Formula & Space group & System & Functional & Volume [Å³/atom] \\
\hline
Sn$_{18}$Al$_{6}$Nb$_{30}$O & P-62m & NM calculation & r2SCAN meta-GGA & 18.5 \\